We ran r2SCAN meta-GGA on a neutral V_Ir center (site 1 of 3) in FeIr7 (space group Fm-3m, No. 225) (32-atom simulation cell) and found that its electronic DOS in a window of about ±0.4 eV centered on the Fermi energy is 0.863 states/eV per atom, its DOS spin polarization near EF is 1.94 % and its max. atomic spin moment ms is 3.357 μB.
We ran OFR2 on a W_Mo center (site 2 of 2) in VMo2TaS8 (space group Pmm2, No. 25) (1 in every 4 substituted) and found that its electronic DOS in a window of about ±0.4 eV centered on the Fermi energy is 0.499 states/eV per atom.
We ran r2SCAN meta-GGA on Ni5Co5Cu (space group Cm, No. 8) and found that its electronic DOS in a window of about ±0.4 eV centered on the Fermi energy is 0.861 states/eV per atom, its DOS spin polarization near EF is -69.25 % and its max. atomic spin moment ms is 1.926 μB.
We ran optPBE-vdW on a Sb_Cr center in AlB2-type CrB2 (1 in every 8 substituted) and found that its electronic DOS in a window of about ±0.4 eV centered on the Fermi energy is 0.598 states/eV per atom, its DOS spin polarization near EF is 34.25 %, its M_tot per cell is 11.98 μB and its max. atomic spin moment ms is 2.011 μB.